compound & symmetry & system & method & remark & result \\
\hline
NO on the fully Si–Cl terminated Si(111) surface & - & molecular adsorbate, areal density 0.87 nm⁻² & HSE06-D3//r²SCAN+rVV10 & not checked against measurements; the gap nearly closes, so it's sensitive to the cell and method; at best metastable, as a reacted form is lower in r2SCAN+rVV10 & adsorbate binding energy Eb (more negative = stronger binding) -0.09 eV \\
reaction Ir(MeCp)(cod)* + O* → Ir(cod)* + cyclo[C(CH3)(O)CHCHCHCH]* on Ir(111) precovered with 5.0 O per nm² & - & 1.61 nm² cell, cod: 1,5-cyclooctadiene & r²SCAN+rVV10//rev-vdW-DF2 & the same calculation in rev-vdW-DF2 missed its lab check on clean surfaces' barriers; the barrier may be too high, as the path starts above the reactants' lowest state; the path may rise further; only an estimate, as no saddle converged & transition-state energy relative to the separately adsorbed reactants 2.34 eV \\
HfN & Fm-3m & He migration by the interstitial mechanism, under 1 bar of He, as if the solution stayed dilute and no compound formed & PBEsol + harmonic transition-state theory on rescaled r²SCAN geometries and vibrations & not checked against measurements & log10 P (permeability in atoms/m/s, T = 100 °C) -57.7; log10 P (permeability in atoms/m/s, T = 400 °C) -24.8; log10 P (permeability in atoms/m/s, T = 800 °C) -9.6 \\
aqueous ligand-exchange step [Ta(HPO4)(OH)4(H2O)]⁻ + H3PO4 = [Ta(HPO4)(H2PO4)(OH)3]⁻ + 2 H2O & - & ligand, in any protonation state: phosphate & DLPNO-CCSD(T)/CBS//B3LYP-D4 plus ωB97M-V/SMD solvation with no outer waters & not checked against measurements, and ωB97M-V/SMD's mean absolute error on binding constants is 9.3 log units & common logarithm of the reaction equilibrium constant at 25 °C 9.6 \\